DFT results

[HSE06] amorphous HfO2 on amorphous InGa3Zn2O8, O atom (bonded to 2 Ga at 1.79 to 1.89 Å and 1 In at 2.09 Å; 2.0 Å into the amorphous InGa3Zn2O8 from the interface) in a stack (remark: one small model of the interface): intrinsic-atomic-orbital (IAO) charge of O (ground state) = -0.80 e